PBEsol on HSE06 geometries gives aluminum-site sodium (Na_Al) in AlN (charge -1, spin 1/2, about Cs symmetry, nucleus: Al with 4 N at 1.88 to 1.90 Å, 4.57 Å from the atom with the most spin, mean of 2 alike) a ²⁷Al quadrupolar coupling constant of -2.02 MHz and a spin-up minus spin-down electron count in the atom's Voronoi cell of 0.004 electrons.